Calculated properties

## InGaAsSb in R3m
PBE+D3(BJ) results
ΔHf: -0.07 eV per atom

## Sr3Ru2O5Br2 in I4/mmm
PBEsol results
ΔHf: -1.84 eV per atom

## InGaSc2N4 in P3m1
PET-OMAD-S (machine-learned potential) results
ΔHf: -1.00 eV per atom

## ilmenite-type MnSnO3 in R-3
PBEsol results
ΔHf: -1.58 eV per atom